First-principles data

compound, space group, system, theory, remark, result
alpha-GeSe, Pnma, Sc on Ge's site, DD-RSH-CAM, less sure for a partly filled d or f shell; a charge may not be stable; this method missed its lab check, E(+/0) - E_VBM 1.23 eV; E_CBM - E(+/0) 0.07 eV; E(0/−) - E_VBM 1.29 eV; E_CBM - E(0/−) 0.02 eV
OH on S's site in free-standing monolayer MoSSe (Janus 2H), -, -, HSE06, such values missed their lab check, E(+/0) - E_VBM 1.40 eV; E_CBM - E(+/0) 0.70 eV; ε(+1/0) vs. vacuum -4.67 eV